First-principles data

Cu$_{2}$LiP$_{2}$Yb in No. 164 by PET-OMat-S (machine-learned potential) → modulus of rigidity (Hill average) 52.19 GPa, isotropic Young's modulus in the Voigt–Reuss–Hill (VRH) scheme 127.5 GPa, second-order elastic constant C$_{11}$ 225.3 GPa, second-order elastic constant C$_{12}$ 62.66 GPa, second-order elastic constant C$_{13}$ 31.61 GPa, second-order elastic constant C$_{33}$ 80.09 GPa
Ti5Rh in C2/m by MACE-MPA-0 (machine-learned potential) → modulus of rigidity (Hill average) 45.13 GPa, isotropic Young's modulus in the Voigt–Reuss–Hill (VRH) scheme 122.6 GPa, polycrystalline Poisson's ratio ν (Hill average) 0.358, v$_{L}$ (polycrystal) 5.928 km s⁻¹, polycrystalline shear wave velocity 2.788 km s⁻¹, elastic Debye temperature θ$_{D}$ 368.4 K
Na3VTe4 in R3m by DFT-PBEsol → modulus of rigidity (Hill average) 3.63 GPa, isotropic Young's modulus in the Voigt–Reuss–Hill (VRH) scheme 10.28 GPa, second-order elastic constant C$_{11}$ 25.15 GPa, second-order elastic constant C$_{12}$ 17.07 GPa, second-order elastic constant C$_{13}$ 19.17 GPa, second-order elastic constant C$_{33}$ 23.43 GPa
CoRu$_{6}$ in No. 166 by MACE-MPA-0 (machine-learned potential) → modulus of rigidity (Hill average) 182.7 GPa, isotropic Young's modulus in the Voigt–Reuss–Hill (VRH) scheme 453.0 GPa, second-order elastic constant C$_{11}$ 591.5 GPa, second-order elastic constant C$_{12}$ 177.4 GPa, second-order elastic constant C$_{13}$ 130.3 GPa, second-order elastic constant C$_{33}$ 559.6 GPa
MgScSi6 in P4/mmm, on the lattice of MgScGa6 by PET-OMat-S (machine-learned potential) → modulus of rigidity (Hill average) 6.52 GPa, isotropic Young's modulus in the Voigt–Reuss–Hill (VRH) scheme 18.64 GPa, second-order elastic constant C$_{11}$ 62.17 GPa, second-order elastic constant C$_{12}$ 37.98 GPa, second-order elastic constant C$_{13}$ 36.65 GPa, second-order elastic constant C$_{33}$ 54.50 GPa
Mg4S2SeTe in P-4m2 by DFT (LDA) → modulus of rigidity (Hill average) 14.48 GPa, isotropic Young's modulus in the Voigt–Reuss–Hill (VRH) scheme 39.62 GPa, second-order elastic constant C$_{11}$ 78.06 GPa, second-order elastic constant C$_{12}$ 32.64 GPa, second-order elastic constant C$_{13}$ 44.63 GPa
AgAlNi$_{2}$Te$_{4}$ in No. 121 by MACE-MPA-0 (machine-learned potential) → modulus of rigidity (Hill average) 17.50 GPa, isotropic Young's modulus in the Voigt–Reuss–Hill (VRH) scheme 47.53 GPa, second-order elastic constant C$_{11}$ 74.22 GPa, second-order elastic constant C$_{12}$ 51.40 GPa, second-order elastic constant C$_{13}$ 46.30 GPa, second-order elastic constant C$_{33}$ 66.89 GPa
Co$_{2}$Fe$_{2}$Sn in No. 166 by DFT-PBEsol → modulus of rigidity (Hill average) 69.78 GPa, isotropic Young's modulus in the Voigt–Reuss–Hill (VRH) scheme 185.7 GPa, second-order elastic constant C$_{11}$ 319.1 GPa, second-order elastic constant C$_{12}$ 131.4 GPa, second-order elastic constant C$_{13}$ 111.1 GPa, second-order elastic constant C$_{33}$ 298.9 GPa